First-principles data

## Ga7AlAs2Sb6 (No. 6), biaxially strained by +1.6% in the (001) plane
r²SCAN results
E_strain: 3.701 meV/atom
mean in-plane stress (negative in compression): 1.349 GPa

## ZrTaSTe3 (No. 156), biaxially strained by -3% in the (0001) plane
HSE06+D3(BJ) results
remark: doubtful
E_strain: 17.05 meV/atom

## VSCl (C2/m), -2.4% uniaxial strain along [010], other dimensions held
r2SCAN+D3(BJ) results
E_strain: 6.178 meV/atom
uniaxial normal stress (compression negative): -4.060 GPa

## Y4FeRuCo2 (No. 6), biaxially strained by +1.5% in the (010) plane
MACE-MPA-0 (machine-learned potential) results
E_strain: 3.149 meV/atom
mean in-plane stress (negative in compression): 1.578 GPa

## C54 titanium digermanide (No. 70), uniaxial ε_[010] = +3%, ε_⊥ = 0
PET-MAD-S 1.6 (machine-learned potential) results
E_strain: 7.287 meV/atom
uniaxial normal stress (compression negative): 4.669 GPa

## GeSiO4 (No. 109), biaxially strained by -3% in the (001) plane
PET-OMAD-S (machine-learned potential) results
E_strain: 22.59 meV/atom
mean in-plane stress (negative in compression): -14.80 GPa

## Fe3PtPdNi7 (No. 47), shear strain of +1.8% between the [010] and [001] directions
EAM (force field) results
E_strain: 1.238 meV/atom
shear stress: 1.889 GPa

## In4P2BiSb (No. 25), -1.5% uniaxial strain parallel to [100]
PBEsol results
remark: doubtful: the k-mesh, or the interpolation on it, may be too coarse
E_strain: 1.458 meV/atom
uniaxial normal stress (compression negative): -0.825 GPa

## Ag3GeF7 (No. 160), +1.5% uniaxial strain parallel to [11-20]
SevenNet-l3i5 (machine-learned potential) results
E_strain: 0.255 meV/atom
uniaxial normal stress (compression negative): 0.414 GPa

## copper indium ditelluride (No. 31), biaxially strained by +1.5% in the (001) plane
PBEsol results
E_strain: 2.194 meV/atom
mean in-plane stress (negative in compression): 0.765 GPa

## MgGa2SSe3 (No. 1), uniaxial ε_[001] = +2%, ε_⊥ = 0
PBEsol+D3 results
E_strain: 2.360 meV/atom
uniaxial normal stress (compression negative): 1.557 GPa

## Mg2Fe2Ge2N (No. 12), (010) in-plane biaxial strain of +1.5%, no out-of-plane cell relaxation
r²SCAN results
remark: doubtful
E_strain: 4.730 meV/atom